First-principles data

Rh4Zn3Sn [I4/mmm] / r2SCAN meta-GGA / density: 10.71 g/cm³ / mean distance to the nearest neighbour: 2.604 Å / lattice constant a: 4.312 Å / lattice constant c: 12.12 Å / mean distance from the Sn site to its 8 nearest neighbours: 2.655 Å
ZrICl [P1, No. 1], P1 order / PET-MAD-S 1.6+D3(BJ) (machine-learned potential) / shear modulus (Hill average): 14.79 GPa / Young's modulus (Hill average): 37.14 GPa / highest zone-centre vibration of the computed cell: 284.4 cm⁻¹ / energy relative to the C2/m order: 35.52 meV/atom / Poisson's ratio (Hill average): 0.256